| Formula | Space group | System | Functional | Remark | Result |
|---|---|---|---|---|---|
| Ge1 Si1 Ti2 | Pmmm, No. 47 | - | PBEsol | - | density of states within about 0.4 eV of the Fermi level 0.634 states/eV per atom |
| TiTaAl6 | P4/mmm | W substituting for Ti, under +1% of biaxial strain in the (001) plane, 1 in 4 | PBE | - | density of states within about 0.4 eV of the Fermi level 0.277 states/eV per atom |
| Cd1 In1 Sb2 Sr1 | P3m1, No. 156 | Sn-for-Sb substitution (next to 1 Cd and 3 In), 8.33% Sn doping | r2SCAN | - | density of states within about 0.4 eV of the Fermi level 0.258 states/eV per atom |
| Al2 B1 In1 Sb4 | Pmm2, No. 25 | neutral B vacancy, 32-atom supercell | PBEsol | - | density of states within about 0.4 eV of the Fermi level 0.256 states/eV per atom |
| Ag2 Al1 Co2 Ga1 O6 | Pmm2, No. 25 | - | PBE | not the ground state | density of states within about 0.4 eV of the Fermi level 0.349 states/eV per atom; spin polarisation near the Fermi level -89.82 %; largest spin moment on one atom 2.380 μB |
| Al2 Ba1 La1 Si2 | P6/mmm, No. 191 | neutral Ba-on-La antisite defect, 36-atom supercell | PW91 | - | density of states within about 0.4 eV of the Fermi level 0.535 states/eV per atom |
| rock-salt ZrN | Fm-3m | - | PBE | - | density of states within about 0.4 eV of the Fermi level 0.325 states/eV per atom |
| C1 Si1 | Pmma, No. 51 | P-for-Si substitution (next to 4 C), 1 in every 16 substituted | GFN1-xTB (tight binding) | - | density of states within about 0.4 eV of the Fermi level 0.190 states/eV per atom |
| TaW2Mo2N5 | P-6m2 | - | PBEsol | - | density of states within about 0.4 eV of the Fermi level 0.499 states/eV per atom |
| Al2 Pt1 Rh1 | P4/mmm, No. 123 | -2.25% biaxial strain in the (001) plane | PBEsol | - | density of states within about 0.4 eV of the Fermi level 0.482 states/eV per atom |
| PdSe | P-3m1 | - | r2SCAN | - | density of states within about 0.4 eV of the Fermi level 0.522 states/eV per atom |
| As1 Cu1 Si1 Zr1 | P4/nmm, No. 129 | - | RPBE | - | density of states within about 0.4 eV of the Fermi level 0.204 states/eV per atom |
| C15 Laves phase BaPd₂ | Fd-3m, No. 227 | neutral O interstitial, 24-atom supercell | PBEsol | - | density of states within about 0.4 eV of the Fermi level 0.357 states/eV per atom |
| Hf5 N7 Zr2 | R-3m, No. 166 | C-for-N substitution (site 4 of 4), 14.3% C doping | LDA | - | density of states within about 0.4 eV of the Fermi level 0.291 states/eV per atom |
| Cr2 Mo1 O12 Re1 | Pm, No. 6 | - | PBE | doubtful | density of states within about 0.4 eV of the Fermi level 0.151 states/eV per atom |
| C3 Ge1 Si4 | Pm, No. 6 | B-for-C substitution (site 3 of 3), 16.7% B doping | PBEsol | - | density of states within about 0.4 eV of the Fermi level 0.082 states/eV per atom |